DFT results

Calculations on BaCuO2 (P3121) with r²SCAN yield a density of states within about 0.4 eV of the Fermi level of 0.522 states/eV per atom.
Calculations on full-Heusler GaMnCo₂ with r2SCAN-L yield a density of states within about 0.4 eV of the Fermi level of 0.730 states/eV per atom, a spin polarisation near the Fermi level of 39.13 % and a largest spin moment on one atom of 2.802 μB. Experimentally, it has an ordered moment of 3 μB (L21, for Mn).
With PBEsol, we obtain for Y2FePt3Ge4 (P-4m2) a density of states within about 0.4 eV of the Fermi level of 0.530 states/eV per atom.
With rev-vdW-DF2, we obtain for Sc2CoSi2 (C2/m) a density of states within about 0.4 eV of the Fermi level of 0.706 states/eV per atom.
With r²SCAN, we obtain for Au substituting for Ru (site 5 of 11) in Ru11Rh3 (P3m1) (3.03% Au) a density of states within about 0.4 eV of the Fermi level of 0.928 states/eV per atom.
With rev-vdW-DF2, we obtain for a Cd(Zn) center in Bi₂Zn₂Ba (P3̄m1) (substitution level 1/12) a density of states within about 0.4 eV of the Fermi level of 0.125 states/eV per atom.
With optB88-vdW, we obtain for a neutral Nb-on-As antisite in TiNbCAs (P-3m1) (32-atom cell) a density of states within about 0.4 eV of the Fermi level of 0.390 states/eV per atom.
Calculations on CuPt₄Y₂Ge₃ (P4̄m2) with r²SCAN yield a density of states within about 0.4 eV of the Fermi level of 0.498 states/eV per atom.
With r²SCAN, we obtain for Sn₂SiGe₃ (I4̄m2) a density of states within about 0.4 eV of the Fermi level of 0.035 states/eV per atom.
Calculations on Hf4FeZn (P4/mmm) with r2SCAN+rVV10 (remark: doubtful: a missing or small moment may come from starting with too little spin, or none) yield a density of states within about 0.4 eV of the Fermi level of 0.672 states/eV per atom.
Calculations on Rh3Al4 (R-3m) with HSE06 yield a density of states within about 0.4 eV of the Fermi level of 0.358 states/eV per atom.
With PBEsol, we obtain for a Ru(P)× center in Ru₂BaBP (I4mm) (periodic cell with 25 atoms) a density of states within about 0.4 eV of the Fermi level of 0.581 states/eV per atom.
Calculations on a Ni(Mn)× center in Ni₇Pt₂FeMn₂ (Cmmm) (periodic cell with 24 atoms) with HSE06 yield a density of states within about 0.4 eV of the Fermi level of 0.283 states/eV per atom, a spin polarisation near the Fermi level of -22.34 %, a net spin moment of the cell of 32.15 μB and a largest spin moment on one atom of 4.048 μB.
With HSE12s, we obtain for a Br(Te) center in Pd₂Te₃ (R3̄c) (substitution level 1/18) a density of states within about 0.4 eV of the Fermi level of 0.440 states/eV per atom.
Calculations on a Ni(Al)× center (site 1 of 6) in Al₆Ni₃NbTa₂ (Cm) (periodic cell with 36 atoms) with HSE06 yield a density of states within about 0.4 eV of the Fermi level of 0.459 states/eV per atom.
Calculations on FeScSi (P6̄2m) with r2SCAN+SOC yield a density of states within about 0.4 eV of the Fermi level of 0.762 states/eV per atom, a largest spin moment on one atom of 2.132 μB and a largest orbital moment on one atom, in size of 0.059 μB.